{"formula": "V2O2N", "sg": "C2/m", "xc": "r2SCAN", "density [g/cm³]": 4.56, "E_hull (compound itself excluded from the hull) [meV/atom]": 154, "cohesive energy (E_coh) [eV per atom]": 5.95, "density of states at the Fermi level [per eV per atom]": 0.56}
{"formula": "RbAu", "sg": "Cmcm", "xc": "r2SCAN", "density [g/cm³]": 6.51, "cohesive energy (E_coh) [eV per atom]": 2.41, "lab value": "RbAu (CsCl type, Pm-3m): density = 6.78 g/cm³"}
{"formula": "CsSbXeCl6", "sg": "F-43m", "xc": "r2SCAN", "density [g/cm³]": 2.43, "E_hull (compound itself excluded from the hull) [meV/atom]": 84, "cohesive energy (E_coh) [eV per atom]": 2.32}
{"formula": "Cs2BiTaO6", "sg": "Fm-3m", "xc": "r²SCAN+rVV10", "density [g/cm³]": 8.50, "E_hull (compound itself excluded from the hull) [meV/atom]": 148, "cohesive energy (E_coh) [eV per atom]": 4.90}
{"formula": "Cs2CoO2", "sg": "C2/c", "xc": "r2SCAN", "density [g/cm³]": 4.89, "E_hull (compound itself excluded from the hull) [meV/atom]": 86, "cohesive energy (E_coh) [eV per atom]": 3.60}
{"formula": "NH3 phase I", "sg": "P213", "xc": "r2SCAN", "density [g/cm³]": 0.90, "E_hull (compound itself excluded from the hull) [meV/atom]": -318, "cohesive energy (E_coh) [eV per atom]": 3.29, "lab value": "density = 0.81 g/cm³ (solid, 195 K)"}
{"formula": "lanthanum chromite", "sg": "Pm-3m", "xc": "r²SCAN+U", "density [g/cm³]": 6.82, "E_hull (compound itself excluded from the hull) [meV/atom]": 40, "lab value": "LaCrO3 (perovskite, Pnma): density = 6.74 g/cm³"}
{"formula": "cesium auride", "sg": "C2/c", "xc": "r2SCAN", "density [g/cm³]": 6.88, "E_hull (compound itself excluded from the hull) [meV/atom]": 26, "cohesive energy (E_coh) [eV per atom]": 2.39, "lab value": "CsAu (CsCl type, Pm-3m): density = 7.065 g/cm³"}
{"formula": "GdLuOsPt", "sg": "F-43m", "xc": "r2SCAN", "density [g/cm³]": 15.00, "E_hull (compound itself excluded from the hull) [meV/atom]": 169, "cohesive energy (E_coh) [eV per atom]": 6.21, "density of states at the Fermi level [per eV per atom]": 0.28}
{"formula": "FeF3", "sg": "Immm", "xc": "r²SCAN+U", "density [g/cm³]": 2.78, "E_hull (compound itself excluded from the hull) [meV/atom]": 366, "lab value": "FeF3 (hexagonal): density = 3.52 g/cm³"}
{"formula": "β-PtO2", "sg": "Pnnm", "xc": "PBE", "density [g/cm³]": 11.38, "E_hull (compound itself excluded from the hull) [meV/atom]": -126, "cohesive energy (E_coh) [eV per atom]": 4.41, "lab value": "PtO2 (P-3m1): density = 10.2 g/cm³"}
{"formula": "MgCuAs", "sg": "Pmm2", "xc": "r2SCAN", "density [g/cm³]": 5.12, "cohesive energy (E_coh) [eV per atom]": 3.12, "density of states at the Fermi level [per eV per atom]": 0.398}
{"formula": "CaPb(CO3)2", "sg": "R-3", "xc": "r²SCAN+rVV10", "density [g/cm³]": 4.61, "E_hull (compound itself excluded from the hull) [meV/atom]": 19, "cohesive energy (E_coh) [eV per atom]": 5.77}
{"formula": "La3Cu3Bi4", "sg": "I-43d", "xc": "r²SCAN+rVV10", "density [g/cm³]": 9.52, "E_hull (compound itself excluded from the hull) [meV/atom]": 5, "cohesive energy (E_coh) [eV per atom]": 4.31}
{"formula": "CaLa3C", "sg": "R-3m", "xc": "r²SCAN+rVV10", "density [g/cm³]": 4.91, "cohesive energy (E_coh) [eV per atom]": 4.63}
{"formula": "K2CrS2", "sg": "Cmc2_1", "xc": "PBE", "density [g/cm³]": 2.45, "E_hull (compound itself excluded from the hull) [meV/atom]": 91, "cohesive energy (E_coh) [eV per atom]": 3.27}